Computed values

## AgAuHf (#129), neutral silver vacancy defect (VAg), 24-atom cell, from the pure elements
PET-OMat-S (machine-learned potential) results
formation energy: 0.74 eV